crystal & space group & functional & per-atom electron population of the occupied O(2p) states & barycentre of the filled part of the O 2p band referenced to the valence band edge E$_v$ [eV] \\
\hline
BiNbO$_6$Sr$_2$ & P4mm & r²SCAN & 5.1 & -3.62 \\